Compound, Space group, System, Method, Result
Mg2Sc3Ag, "P4/mmm, no. 123", -, optB88-vdW, volume per atom 21.7 A^3/atom
NbWMo4, "Cmmm, no. 65", -, DFT-HSE06, bulk modulus B0 279 GPa
MnRhPtAu, Pmmm, -, DFT-r2SCAN, enthalpy of formation -0.29 eV atom⁻¹
Al7P2As3Sb2, R3m, -, DFT-PBEsol, transverse acoustic velocity vT in polycrystalline form 3.212 km s⁻¹; ΘD (elastic) 369.9 K
Cd5HgSe4Te2, "P3m1, no. 156", -, r2SCAN+rVV10, enthalpy of formation -0.55 eV atom⁻¹
SnZrCl6, R-3, -, DFT-PBEsol, enthalpy of formation -1.56 eV atom⁻¹
Cs3Au2Br, "Immm, no. 71", at 4 GPa, DFT-r2SCAN, volume per atom 36.8 A^3/atom
LiYTe2, P-3m1, -, SG4, direction-averaged hole mass mh (harmonic mean) 0.294 m_e; Hill shear modulus 25.86 GPa; E_VRH 62.37 GPa; second-order elastic constant C11 73.95 GPa; second-order elastic constant C12 24.67 GPa
BaPtIrGe2, "I-4m2, no. 119", -, PET-OMAD-S (machine-learned potential), enthalpy of formation -0.66 eV atom⁻¹
Mg2TaN3, C2/c, -, DFT-r2SCAN, direction-averaged hole mass mh (harmonic mean) 0.615 m_e
CsRbLu2O4, "P-6m2, no. 187", -, DFT-r2SCAN, effective mass of electrons 0.51 m_e
CdHgSe2, "Cm, no. 8", -, N12, volume per atom 29.1 A^3/atom
Cd3HgS3Se, P3m1, -, MVS, effective mass of electrons 0.17 m_e
Sc2InAl2N5, "R-3m, no. 166", -, TASK, effective mass of electrons 0.49 m_e
YNiAuZn, "R3m, no. 160", "(0001) biaxial strain, ε = +0.75%", SevenNet-l3i5 (machine-learned potential), volume per atom 18.7 A^3/atom
In2GaP2Sb, "I-4m2, no. 119", at 0.5 GPa, DFT-r2SCAN, calculated lowest direct bandgap 0.444 eV